AM05 run on Ba3Au2Zn2As4 (space group P-3m1), neutral As vacancy (3-fold site), supercell of 33 atoms (remark: doubtful) finished: cell spin magnetic moment = 0.329 Bohr magnetons, largest single-site spin moment (m_max) = 0.053 Bohr magnetons
AM05 run on ScNi2P2 (space group P-3m1) finished: density of states within about 0.4 eV of the Fermi energy = 0.713 states/eV per atom
HSE06 hybrid DFT run on WIr, (110) film, thickness ≈ 8 Å, indexed as {100} in the underlying cubic cell finished: density of states within about 0.2 eV of the Fermi energy = 0.621 states/eV per atom
HSE06 hybrid DFT run on Pt3Cu2 (space group P-3m1) finished: density of states within about 0.4 eV of the Fermi energy = 0.483 states/eV per atom